First-principles data

1. SnAgEr (P6_3mc, hexagonal): r2SCAN shear modulus μ 46 GPa, Young's modulus E 116 GPa
2. Ca8Au3Si12 (Amm2): r2SCAN shear modulus μ 47 GPa, Young's modulus E 114 GPa